DFT results

r2SCAN+SOC gives a neutral C vacancy (next to 2 Nb, 2 Ta and 2 Ti) in TiNb2TaC4 (space group P4/mmm) (32-atom cell, from the pure elements) (remark: doubtful: it includes the strain energy of another functional's geometry) a formation energy of 0.6 eV.

SevenNet-0 (machine-learned potential) predicts that the neutral vanadium self-interstitial in trigonal CsInVCl6 (space group P312, trigonal) (27-atom cell, from the pure elements) (remark: not the ground state; doubtful) has a formation energy of 0.2 eV.

DFT-PBEsol predicts that a neutral S-site vacancy (VS) (next to 6 Pb) in trigonal MgPb2S2Se (space group P3m1, trigonal) (24-atom cell, from the pure elements) has a formation energy of 2.1 eV.

DFT-PBEsol predicts that a neutral H vacancy (10-fold site) in a sheet of LuH2Br (32-atom cell, from the pure elements) has a formation energy of 1.2 eV.

DFT-PBEsol gives a neutral Ni vacancy in IrRhNiAl3 (space group P3m1) (36-atom cell, from the pure elements) a formation energy of 0.8 eV.

r2SCAN+SOC gives the neutral Al self-interstitial (Al_i) in tetragonal LaIrAl6 (space group P4/mmm, tetragonal) (32-atom cell, from the pure elements) a formation energy of 0.5 eV.

hybrid DFT (HSE06) predicts that a neutral vanadium-site vacancy (v_V) in tetragonal V2MoFe (space group P4/mmm, tetragonal) (32-atom cell, from the pure elements) (remark: doubtful: it includes the strain energy of another functional's geometry) has a formation energy of 4.0 eV.

PET-OMAD-S (machine-learned potential) predicts that a neutral La interstitial in La2Co2Si (space group R-3m) (35-atom cell, from the pure elements) has a formation energy of 0.5 eV.